Simulation summary

- AgCoLa2(110) slab (space group P21/m, no. 11), 10.3 Å film: r²SCAN average nearest-neighbor distance 2.551 angstrom, film thickness (nucleus to nucleus) 9.651 angstrom, shortest interatomic contact 2.267 angstrom
- HfLa2MgO6(11-20) slab (space group R-3, no. 148), 8.6 Å film: HSE average nearest-neighbor distance 2.081 angstrom, film thickness (nucleus to nucleus) 7.651 angstrom, shortest interatomic contact 1.946 angstrom